DFT results

- monoclinic (P21/c) HfO2 with S on 6.25% of the anion sites, stress-free, Hf32O60S4 cell: r2SCAN+rVV10 average Born effective charge of Hf 5.18 e, average Born effective charge of O -2.63 e, average Born effective charge of S -1.98 e